DFT results

Within OFR2, Rb2MoOCl5 (I4mm) (under biaxial strain of +2% in the (110) plane, other dimensions fixed) (remark: doubtful) is found to have a mean electron mass of 2.14 m_e.